Computed values

AM05 gives MoIr<sub>2</sub>Al (space group P4/mmm) (remark: without LO-TO splitting) a highest Γ-point phonon frequency of 377 cm^-1.
GGA-PBEsol gives YZrF6 (space group Fm-3m) (+1.5% uniaxial strain along [110]) (remark: without LO-TO splitting) a highest Γ-point phonon frequency of 534 cm^-1.
r²SCAN gives RuIn2 (space group Fddd) (remark: without LO-TO splitting) a highest Γ-point phonon frequency of 225 cm^-1.
PET-OMat-S (machine-learned potential) gives Cd<sub>3</sub>Hg<sub>2</sub>S<sub>3</sub>Se<sub>2</sub> (space group R3m) (remark: without LO-TO splitting) a highest Γ-point phonon frequency of 265 cm^-1.
LDA predicts that RbNa<sub>2</sub>H<sub>3</sub> (space group Immm) (-0.75% strain applied along the [001] axis) (remark: without LO-TO splitting) has a highest Γ-point phonon frequency of 965 cm^-1.
r²SCAN predicts that InAl<sub>2</sub>NP<sub>2</sub> (space group P3m1) (remark: without LO-TO splitting) has a highest Γ-point phonon frequency of 700 cm^-1.
AM05 predicts that B2 PdAl (space group Pm-3m) (+2.25% shear strain between [110] and [001]) (remark: without LO-TO splitting) has a highest Γ-point phonon frequency of 259 cm^-1.
PET-MAD-S 1.6 (machine-learned potential) predicts that Nb<sub>4</sub>SnC<sub>2</sub>P (space group P-6m2) (remark: without LO-TO splitting) has a highest Γ-point phonon frequency of 548 cm^-1.
GGA-PBEsol gives stannite Cu<sub>2</sub>MnSnS<sub>4</sub> (+1.5% biaxial strain parallel to (110)) (remark: without LO-TO splitting) a highest Γ-point phonon frequency of 322 cm^-1.
PET-OMat-S (machine-learned potential) gives ZrRuSn (space group P-62m) (remark: without LO-TO splitting) a highest Γ-point phonon frequency of 214 cm^-1.
PET-MAD-S 1.6 (machine-learned potential) predicts that BaCdMgTe<sub>3</sub> (space group Cmcm) (remark: without LO-TO splitting) has a highest Γ-point phonon frequency of 278 cm^-1.
GGA-PBEsol predicts that PtPb<sub>2</sub> (space group Fm-3m) (remark: without LO-TO splitting) has a highest Γ-point phonon frequency of 104 cm^-1.
HSE gives Rb<sub>2</sub>Ag<sub>2</sub>HfS<sub>4</sub> (space group C222) (remark: without LO-TO splitting) a highest Γ-point phonon frequency of 372 cm^-1.
HSE predicts that Cd<sub>3</sub>ZnSe<sub>4</sub> (space group R3m) (remark: without LO-TO splitting) has a highest Γ-point phonon frequency of 222 cm^-1.
HSE gives MnAl (space group P4/mmm) (at 10 GPa) (remark: doubtful; without LO-TO splitting) a highest Γ-point phonon frequency of 327 cm^-1.
GGA-PBEsol gives Au<sub>2</sub>Cu<sub>3</sub> (space group R-3m) (remark: without LO-TO splitting) a highest Γ-point phonon frequency of 301 cm^-1.